First-principles data

Crystal; Space group; System; Functional; Remark; Relative energy vs. the C222 ordering with 100% heteroatomic pairs [meV/atom]
K2Au2ZrTe4; C2, no. 5; -; DFT-r2SCAN; doubtful: this method may have relaxed the cell to another structure than the given one; 94.14
Cs2Ag2ZrSe4; C2, no. 5; -; revTPSS; doubtful: it includes the strain energy of another functional's geometry; 121.4
Cs2Cu2HfSe4; P2, no. 3; C222 order with 50% unlike pairs; WC; doubtful: it includes the strain energy of another functional's geometry; 39.78